At the rev-vdW-DF2 level, solid Mn(C4H11NO)(acac)2 (C4H11NO has SMILES CN(C)CCO) (molecular crystal, space group P-1, 2 formula units per primitive cell) shows a ⟨Mn–O⟩ of 2.145 Å, a ⟨Mn–N⟩ of 2.361 Å, a shortest intermolecular d(O···H) of 1.66 Å, a shortest intermolecular d(C···H) of 2.56 Å, a min. intermol. O-O dist. of 2.63 Å and a shortest intermolecular d(Mn···O) of 4.00 Å.